Simulation summary

| crystal | symmetry | method | result | experiment |
|---|---|---|---|---|
| ScRe$_{2}$C$_{2}$ | R$\bar{3}$m, No. 166 | r²SCAN | calculated density 12.58 g/cm³; energy relative to competing phases 138 meV atom⁻¹; atomization energy per atom 7.10 eV/atom; DOS at the Fermi level 0.50 per eV per atom | - |
| Sc$_{3}$BN | R$\bar{3}$m, No. 166 | GGA-PBEsol | calculated density 3.62 g/cm³; energy relative to competing phases 24 meV atom⁻¹; DOS at the Fermi level 0.70 per eV per atom | - |
| Cd3Sn | Pm-3m | r2SCAN+rVV10 | calculated density 8.28 g/cm³; energy relative to competing phases 82 meV atom⁻¹; atomization energy per atom 1.78 eV/atom; DOS at the Fermi level 0.42 per eV per atom | - |
| CaSeO$_{3}$ | Pnma, No. 62 | r2SCAN+rVV10 | calculated density 3.92 g/cm³; energy relative to competing phases 25 meV atom⁻¹; atomization energy per atom 4.76 eV/atom | - |
| Ge$_{3}$As$_{2}$Te$_{6}$ | Cm, No. 8 | rev-vdW-DF2 | calculated density 6.19 g/cm³ | Ge3As2Te6 (trigonal, R-3m): density 6.29 g/cm³ (X-ray density) |
| Sc$_{2}$TiPt$_{6}$Al$_{3}$ | I4/mmm, No. 139 | r²SCAN | calculated density 12.20 g/cm³; energy relative to competing phases 80 meV atom⁻¹; atomization energy per atom 5.93 eV/atom; DOS at the Fermi level 0.46 per eV per atom | - |
| Ga2Al3SeI8Br | P1 | r²SCAN | calculated density 3.45 g/cm³; energy relative to competing phases 22 meV atom⁻¹; atomization energy per atom 2.75 eV/atom | - |
| La$_{3}$Rh$_{9}$SiB$_{5}$ | P$\bar{6}$2m, No. 189 | r²SCAN | calculated density 9.26 g/cm³; atomization energy per atom 6.11 eV/atom; DOS at the Fermi level 0.374 per eV per atom | - |
| K$_{2}$ZrO$_{3}$ | Cmc2$_{1}$, No. 36 | r²SCAN | calculated density 3.37 g/cm³; energy relative to competing phases 6 meV atom⁻¹; atomization energy per atom 5.34 eV/atom | K2ZrO3 (Pnma): density 3.3 g/cm³ (single crystal, X-ray density, X-ray diffraction) |
| La2Th3Sn3B | P63/mcm | r²SCAN | calculated density 8.42 g/cm³; energy relative to competing phases 23 meV atom⁻¹; atomization energy per atom 5.31 eV/atom; DOS at the Fermi level 0.50 per eV per atom | - |
| LiCuO | I4$_{1}$/acd, No. 142 | r²SCAN | calculated density 4.35 g/cm³; energy relative to competing phases 47 meV atom⁻¹ | - |
| Na4AgAu | I422 | r²SCAN | calculated density 4.29 g/cm³; energy relative to competing phases 11 meV atom⁻¹; atomization energy per atom 1.92 eV/atom; DOS at the Fermi level 0.31 per eV per atom | - |
| Ni$_{4}$In$_{7}$SnO$_{16}$ | P2/m, No. 10 | r2SCANh | calculated density 6.76 g/cm³; energy relative to competing phases 64 meV atom⁻¹ | - |
| Rb5O | P4/mbm | optB86b-vdW | calculated density 2.19 g/cm³; energy relative to competing phases 22 meV atom⁻¹; DOS at the Fermi level 0.48 per eV per atom | - |
| Ga$_{11}$O$_{15}$N | P1, No. 1 | HSE06 | calculated density 6.07 g/cm³; energy relative to competing phases 46 meV atom⁻¹ | - |
| Pd$_{3}$BH | R$\bar{3}$c, No. 167 | r²SCAN | calculated density 9.68 g/cm³; energy relative to competing phases 25 meV atom⁻¹; atomization energy per atom 4.35 eV/atom; DOS at the Fermi level 0.26 per eV per atom | - |
| ScAlSi | Cmcm | GGA-PBEsol | calculated density 3.25 g/cm³; energy relative to competing phases 113 meV atom⁻¹; DOS at the Fermi level 0.38 per eV per atom | - |
| Cs$_{3}$LiZnGaSb$_{3}$ | P$\bar{6}$, No. 174 | r2SCAN+rVV10 | calculated density 4.58 g/cm³; energy relative to competing phases 22 meV atom⁻¹; atomization energy per atom 2.46 eV/atom | - |
| Al$_{3}$B$_{4}$ | Immm, No. 71 | r²SCAN | calculated density 3.17 g/cm³; energy relative to competing phases 106 meV atom⁻¹; atomization energy per atom 5.02 eV/atom; DOS at the Fermi level 0.15 per eV per atom | - |
| HgGeS | Pmn2$_{1}$, No. 31 | r2SCAN+rVV10 | calculated density 6.90 g/cm³; energy relative to competing phases 55 meV atom⁻¹; atomization energy per atom 2.75 eV/atom | - |
| Li$_{3}$Nb$_{2}$N$_{4}$ | R$\bar{3}$m, No. 166 | r²SCAN | calculated density 4.97 g/cm³; energy relative to competing phases 80 meV atom⁻¹; atomization energy per atom 5.11 eV/atom; DOS at the Fermi level 0.38 per eV per atom | - |
| Au$_{4}$Ge$_{3}$ | I4$_{1}$/amd, No. 141 | r²SCAN | calculated density 11.75 g/cm³; atomization energy per atom 3.50 eV/atom; DOS at the Fermi level 0.34 per eV per atom | - |
| Mn$_{2}$PdO$_{6}$ | Pbcn, No. 60 | r2SCAN+U | calculated density 6.03 g/cm³; energy relative to competing phases 28 meV atom⁻¹ | - |
| ZnBeTe2 | Pca21 | r²SCAN | calculated density 5.38 g/cm³; energy relative to competing phases 9 meV atom⁻¹; atomization energy per atom 2.96 eV/atom | - |
| LaIrB | Cmce, No. 64 | r²SCAN | calculated density 9.92 g/cm³; energy relative to competing phases 25 meV atom⁻¹; atomization energy per atom 6.50 eV/atom; DOS at the Fermi level 0.45 per eV per atom | - |
| Mg$_{4}$VO$_{5}$ | P$\bar{3}$m1, No. 164 | r2SCAN+U | calculated density 4.01 g/cm³; energy relative to competing phases 6 meV atom⁻¹ | - |
| Se$_{6}$S$_{2}$ | P2$_{1}$/c, No. 14 | r²SCAN | calculated density 3.50 g/cm³; energy relative to competing phases 12 meV atom⁻¹; atomization energy per atom 2.62 eV/atom | - |
| ZnGa4 | R-3m | r2SCAN+rVV10 | calculated density 6.79 g/cm³; atomization energy per atom 2.64 eV/atom; DOS at the Fermi level 0.326 per eV per atom | - |
| CsSb$_{2}$Se$_{4}$ | C2/m, No. 12 | r²SCAN | calculated density 4.26 g/cm³; energy relative to competing phases 101 meV atom⁻¹; atomization energy per atom 2.78 eV/atom | - |
| Rb$_{2}$In$_{6}$As$_{4}$Se | Fmm2, No. 42 | r2SCAN+rVV10 | calculated density 5.24 g/cm³; energy relative to competing phases 56 meV atom⁻¹; atomization energy per atom 2.97 eV/atom | - |
| Bi$_{2}$O$_{3}$ | C2/c, No. 15 | r2SCAN+rVV10 | calculated density 8.97 g/cm³; energy relative to competing phases 24 meV atom⁻¹; atomization energy per atom 4.05 eV/atom | Bi2O3 (monoclinic, P21/c): cohesive energy 3.573 eV per atom (0 K); Bi2O3 (α (bismite), P21/c): density 9.371 g/cm³ (298 K, X-ray density) |
| Ba$_{3}$ScN$_{3}$ | Pnma, No. 62 | r²SCAN | calculated density 5.44 g/cm³; atomization energy per atom 4.44 eV/atom | - |